Simulation summary

crystal  space group  system  functional  remark  result  measured
In-Ga-O in the amorphous phase (In:Ga at. ratio 1:5)  -  Ga atom (bonded to 4 O at 1.85 to 1.89 Å) (the higher in coupling of 2 such), quenched, defect-free, sample ID 2  HSE06 on r²SCAN geometries  such values missed their lab check; a learned potential made the glass  ⁷¹Ga NMR quadrupolar coupling parameter C_Q 21.5 MHz  -
Ti at the Σ5 symmetric tilt grain boundary with [001] tilt axis and (210) GB plane in bcc Mo  -  Γ = 1/0.89 atoms/nm²  RPBE  the same calculation in r2SCAN missed its lab check  segregation energy at the most stable site, relative to a substitutional site in bulk Mo (negative = favorable segregation) 0.05 eV  -
amorphous mixed oxide of indium, gallium and zinc in the atomic proportions 2:3:1  -  O atom (bonded to 1 Ga and 3 Zn; 3.26 Å from the defect) at an O vacancy (charge +2; the missing O was bonded to 1 In, 2 Ga and 1 Zn; nearest metals Ga at 1.9 Å, Ga at 2.2 Å, Zn at 2.3 Å, In at 2.7 Å and Ga at 3.0 Å)  HSE06 on r²SCAN geometries  such values missed their lab check; a learned potential made the glass  electric quadrupole coupling constant C_Q of the O-17 nucleus -1.76 MHz  -
methylated amorphous SiO2 (a model of SiOCH), with 2.8 Si-CH3 and 1.4 OH per nm², carrying the product of O-H* + Ru(C6H6)(chd) → O-Ru(C6H6)(chd·H)*  -  reaction Ru(C6H6)(chd·H)* + H2 → RuH(C6H6)* + chd·H2, 1.45 nm² periodic slab model  rev-vdW-DF2//r²SCAN+rVV10  not checked against measurements; one patch of a glass that a learned potential made; the slab may have a lower form  ΔE$_r$ for forming the adsorbed products from the non-interacting reactants -0.45 eV; reaction energy between isolated reactants and isolated products 0.86 eV; E(separated products) − E(separated reactants), with the surface annealed 0.67 eV; energy of desorption of the volatile product 1.31 eV  -
beta-silicon nitride  -  $\mathrm{Os_{Si}}$, charge 0, atom: Si with 4 N at 1.71 to 1.78 Å, 3.6 Å from the defect  DFT-r2SCAN  -  ground-state Bader charge of Si 3.08 e; change in Si Bader charge relative to the perfect crystal 0.00 e  -
a 5-atom Ag cluster on monolayer WSe2  -  lowest form found, unreacted with the surface  rev-vdW-DF2  the same calculation in r2SCAN+rVV10 missed its lab check; the flat form isn't level  E$_b$ = [n E$_{adatom}$/slab − E$_{cluster}$/slab − (n − 1) E$_{slab}$]/n 0.96 eV; detachment energy of one atom to an isolated adatom 1.26 eV; formation energy per atom relative to the bulk metal 1.22 eV; cluster binding energy per atom with respect to atoms in vacuum (> 0 if bound) 1.55 eV; E_3 + E_2 − E$_N$ (adsorbed clusters, N the total number of atoms) 1.42 eV  -
IGZO  P2/m  $\mathrm{N_{i}}$, Ga and Zn ordered in rows, charge +2, spin 1/2, about Cs symmetry, nucleus: Ga with 5 O at 1.83 to 2.09 Å, 2.47 Å from the atom with the most spin  r²SCAN on HSE06 geometries  -  net spin within the atom's Voronoi cell -0.001 electrons  -
a free-standing (001) film of 3 cation layers cut from tetragonal (P42/nmc) ZrO2  -  indexed on a 3.6 × 3.6 × 5.2 Å cell, bare  r²SCAN+rVV10  this method missed its lab check  expansion (+) or contraction (−) of the 1–2 cation layer spacing relative to bulk (numbering starts at the outermost layer, both faces averaged) 2.1 %  -
zinc-blende cadmium sulfide  -  $\mathrm{As_{S}}$  DFT-HSE06  -  shortest As–Cd separation, defect charge -1 2.52 Å; arsenic displacement from the lattice site in the -1 charge state 0.01 Å  -
diamond cubic silicon  -  $\mathrm{Co_{Si}}$  r²SCAN with HSE06 band edges  less sure for a partly filled d or f shell; this method missed its lab check  (+/0) thermodynamic transition level above the valence band edge 0.33 eV; (+/0) thermodynamic transition level below the conduction band edge 0.81 eV; (0/-) thermodynamic transition level above the valence band edge 0.96 eV; (0/-) thermodynamic transition level below the conduction band edge 0.19 eV  Si (Fd-3m): defect level above the valence band = 0.38 eV (for Co, donor, optical), defect level above the valence band = 0.4 eV (for Co, donor, substitutional, mean of 4 results), defect level above the valence band = 0.39 eV (for Co, acceptor), defect level below the conduction band = 0.53 eV (for Co, acceptor, atomic configuration uncertain, Hall effect or DLTS)
SiH$_2$SiH$_2$(ads) → 2 SiH$_2$(ads) on Mo$_3$Si(110) with Si termination  -  -  optB88-vdW//rev-vdW-DF2  not checked against measurements  energy change of the surface reaction, each species adsorbed on its own -0.23 eV  -
CH$_3$O adsorbed on Co/Si-terminated CoSi(100)  -  periodic surface cell of 1.17 square nanometres  rev-vdW-DF2  not checked against measurements; the surface itself rearranges; at best metastable in rev-vdW-DF2; may be far too high, as forms that rebuild the surface were set aside  average formation energy per adsorbate at a coverage of 12.8 nm⁻², relative to gas-phase CH$_4$, H$_2$O and H$_2$ 1.39 eV  -
single Sb atom on free-standing monolayer 1H-WSe$_2$ with a V_WSe6 vacancy complex (one W and its six Se neighbours missing)  -  at its final position after adsorption  r²SCAN+rVV10  -  Bader effective charge of Sb, positive for electron loss -0.37 e; Hirshfeld magnetic moment of Sb 0.02 μB; net spin moment 1 μB; nearest-neighbor Sb–W distance 2.97 Å  -
gas-phase dissociative ionization e⁻ + AlH2(NEt2) → AlH2⁺ + NEt2 + 2 e⁻  -  -  B2GP-PLYP-D3(BJ)//ωB97X-D3(BJ)  not checked against measurements  0 K thermochemical limit for the reaction 11.08 eV  -
tungsten carbide  P-6m2  WC structure, sheared on the (10-10) plane in the [-12-10] direction, all other stresses zero  DFT-r2SCAN  -  deformation energy (21% strain in shear) 322.3 meV atom⁻¹; deformation energy (24.5% strain in shear) 420.2 meV atom⁻¹; deformation energy (28% strain in shear) 521.8 meV atom⁻¹; deformation energy (31.5% strain in shear) 622.2 meV atom⁻¹  -
monoclinic hafnium oxide  -  $\mathrm{Re_{Hf}}$, total spin moment of 0 μB in the +3 charge state and 1 μB in the +2 charge state  DFT-HSE06  the host also self-traps holes; such barriers missed their lab check, and real ones can be far lower  classical thermal barrier for hole capture from the 1D configuration-coordinate model, starting charge state +2 0.04 eV; activation barrier for capture of a hole at charge +2, Marcus model 0.03 eV  -